First-principles data

| Crystal | Space group | Case | Functional | Result |
|---|---|---|---|---|
| Sn3Ge3Si4 | R3m | - | DFT (r2SCAN) | V/N 25 Å³ per atom |
| Sr2TeH2 | I4/mmm | - | RPA@r2SCAN | formation energy from the elements -1.2 eV/atom |
| Li2HfCl6 | R-3 | -2% uniaxial strain along [11-20] | DD-r2SCANH | calculated smallest direct gap 7.492 eV |
| MgSc2Ga | P4/mmm | - | LAK | formation energy from the elements -0.4 eV/atom |
| Zr3SnO8 | P-43m | - | DFT (PBEsol) | lowest optical phonon frequency at Γ (imaginary shown as negative) 118.7 cm^-1; κ_l,avg (300 K) 4.608 W/m·K; average κ_L at room temperature (isotopically pure) 4.632 W/m·K |
| ZrGe3Si2N8 | R-3m | - | GLLB-SC | calculated smallest direct gap 2.793 eV |
| TiV2N | P4/nmm | - | DFT (r2SCAN) | cell parameter a 3.022 Å; lattice parameter c 10.18 Å; mass per unit volume 5.850 g/cc; average nearest-neighbor distance 2.117 Å |
| SrCaSn | F-43m | - | hybrid DFT (HSE06) | formation energy from the elements -0.7 eV/atom |